Computed values

Within DFT (PBEsol), LuCu6Se8 (Fm-3m) is found to have an average volume per atom of 25.4 Å3/atom.
Mg4Pt2GaGe (P-6m2) was studied in LAK, where its DOS near E_F (about ±0.2 eV) equals 0.143 states/eV per atom.
Within hybrid DFT (HSE06), Cu2Sn3ZnO6 (P4mm) (same cell size and shape as Cd2Sn3ZnO6) is found to have a calculated band gap of 0.00 eV.
In2Al3As3Sb2 (Imm2) was studied in MS0 (remark: doubtful: it includes the strain energy of another functional's geometry), where its E_form equals -0.34 eV per atom.